Simulation summary

Within LAK, Br substituting for Cl in KClF6 (R-3) (1 in 4) (remark: doubtful: it includes the strain energy of another functional's geometry) is found to have a ΔE$_{sub}$ of -2.8 eV.

A lead-on-arsenic substitution (next to 6 Hf) in trigonal Hf$_3$ZrBi$_2$As$_2$ (P3m1) (1-in-8 replacement) was studied in HSE, where its ΔE$_{sub}$ equals 2.9 eV.